DFT results

monoclinic Ti₂Mo₃Si₄ (space group P2₁/c, #14), point defect Ge_Si (next to 4 Mo, 1 Si and 4 Ti), substitution level 1/16 by DFT (r2SCAN) => lattice constant a 6.575 Å, lattice constant b 6.641 Å, lattice constant c 6.429 Å, mean distance from the doped site to its 9 nearest neighbours 2.656 Å, change in volume per atom 0.453 %
orthorhombic YCoSn (space group Pnma, #62), point defect Al_Co, substitution level 1/8 by DFT (r2SCAN) => lattice constant a 7.132 Å, lattice constant b 4.471 Å, lattice constant c 7.663 Å, mean distance from the doped site to its 10 nearest neighbours 3.046 Å, change in volume per atom 1.379 %
Zr4C2AsSe (space group P-6m2) by DFT (r2SCAN) => lattice constant a 3.482 Å, lattice constant c 12.56 Å, density 6.832 g/cm³, mean distance to the nearest neighbour 2.458 Å, mean distance from As to its 6 nearest neighbours 2.751 Å
Zn3Mo2O9 (space group P21/m), Bi substituting for Zn (site 2 of 3), 1 in 6 by hybrid DFT (HSE06) => lattice constant a 8.110 Å, lattice constant b 7.268 Å, lattice constant c 9.282 Å, mean distance from the doped site to its 5 nearest neighbours 2.426 Å, change in volume per atom 9.291 %
tetragonal WRu₂Ni (space group P4/mmm, #123) by DFT (r2SCAN) => lattice constant a 3.818 Å, lattice constant c 3.648 Å
monoclinic ScPdIn₂ (space group C2/m, #12), point defect Pb_In (12-fold site), substitution level 1/16 by DFT (r2SCAN) => lattice constant a 6.409 Å, lattice constant b 6.418 Å, lattice constant c 8.546 Å, mean distance from the doped site to its 12 nearest neighbours 3.237 Å, change in volume per atom 0.762 %
antiperovskite Ba₃SnO (space group Pm-3m, #221), point defect P_O, substitution level 1/8 by DFT (r2SCAN) => lattice constant a 5.551 Å, mean distance from the doped site to its 6 nearest neighbours 2.947 Å, change in volume per atom 4.718 %
tetragonal TiNb₂CN₂ (space group I4/mmm, #139) by DFT (r2SCAN) => lattice constant a 3.094 Å, lattice constant c 13.32 Å, density 7.128 g/cm³, mean distance to the nearest neighbour 2.126 Å, shortest distance between two atoms 2.061 Å
rhombohedral LaNiO₃ (space group R-3c, #167), point defect Ru_Ni, doped with 25% ruthenium by DFT (r2SCAN) => lattice constant a 5.529 Å, lattice constant c 13.52 Å, mean distance from the doped site to its 6 nearest neighbours 1.952 Å, change in volume per atom 5.686 %
tetragonal LaMo₂Si₂C (space group P4/mmm, #123), point defect Sn_Si, substitution level 1/8 by DFT (r2SCAN) => lattice constant a 4.254 Å, lattice constant c 5.556 Å, mean distance from the doped site to its 5 nearest neighbours 2.725 Å, change in volume per atom 2.236 %
tetragonal MgRh₄Zn₂Ge (space group P4/mmm, #123) by DFT (r2SCAN) => lattice constant a 4.244 Å, lattice constant c 6.049 Å, density 9.743 g/cm³, mean distance to the nearest neighbour 2.586 Å, mean distance from Mg to its 8 nearest neighbours 2.647 Å
quadruple perovskite CaCu₃Mn₄O₁₂, point defect Re_Mn, substitution level 1/8 by DFT (r2SCAN) (remark: doubtful) => lattice constant a 7.263 Å, mean distance from the doped site to its 6 nearest neighbours 1.925 Å, change in volume per atom 1.996 %
tetragonal Ag₂ClBr (space group I-42d, #122) by DFT (r2SCAN) => lattice constant a 6.096 Å, lattice constant c 12.28 Å
CaMg5Y4 (space group P4/mmm) by DFT (r2SCAN) => lattice constant a 3.836 Å, lattice constant c 19.30 Å
rhombohedral FeIr₂Pd (space group R3m, #160) by DFT (PBEsol) => lattice constant a 2.682 Å, lattice constant c 25.79 Å, density 16.96 g/cm³, mean distance to the nearest neighbour 2.564 Å, shortest distance between two atoms 2.525 Å
monoclinic Mg₃Zn₈Ga (space group Cm, #8) by DFT (PBEsol) => lattice constant a 8.898 Å, lattice constant b 5.137 Å, lattice constant c 8.873 Å
monoclinic Au₆Ag₅Ge (space group C2/m, #12) by DFT (r2SCAN) => lattice constant a 5.019 Å, lattice constant b 8.750 Å, lattice constant c 9.698 Å, density 14.23 g/cm³, mean distance to the nearest neighbour 2.898 Å, β of the conventional cell 100.6 °
hexagonal Y₂MnGa₃ (space group P6₃/mmc, #194) by DFT (r2SCAN) => lattice constant a 5.595 Å, lattice constant c 8.587 Å
orthorhombic Y₂Ni₃MnGe₄ (space group C222, #21), point defect Fe_Ni (4-fold site), substitution level 1/9 by DFT (r2SCAN) (remark: not the ground state) => lattice constant a 5.709 Å, lattice constant b 5.707 Å, lattice constant c 10.07 Å, mean distance from the doped site to its 4 nearest neighbours 2.520 Å, change in volume per atom 0.559 %
trigonal Mo₂VSnS₈ (space group P3m1, #156) by r2SCAN+rVV10 => lattice constant a 3.285 Å, lattice constant c 24.52 Å
orthorhombic Cd₃ZnSe₂Te₂ (space group Pmm2, #25) by hybrid DFT (HSE06) => lattice constant a 4.399 Å, lattice constant b 4.424 Å, lattice constant c 12.53 Å
CeFe2P2 (space group I4/mmm), Y substituting for Ce, 1 in 5 by DFT (r2SCAN) => lattice constant a 3.793 Å, lattice constant c 10.06 Å, mean distance from the doped site to its 16 nearest neighbours 3.088 Å, change in volume per atom -1.388 %
ZrRh2Cu (space group P4/mmm), Zn substituting for Cu, 1 in 8 by DFT (r2SCAN) => lattice constant a 4.037 Å, lattice constant c 3.634 Å, mean distance from the doped site to its 12 nearest neighbours 2.776 Å, change in volume per atom 0.337 %
cubic Ti₄Co₇Ge₆ (space group Im-3m, #229), point defect Hf_Ti, substitution level 1/8 by DFT (PBEsol) => lattice constant a 7.585 Å, mean distance from the doped site to its 12 nearest neighbours 2.740 Å, change in volume per atom 0.991 %